Simulation summary

- SiCl3 on Co/Si-terminated CoSi(100): rev-vdW-DF2 shortest bond from adsorbate Cl to surface Co 2.38 Å, shortest bond from adsorbate Si to surface Co 2.22 Å, longest Cl-Si bond length within the adsorbate 2.28 Å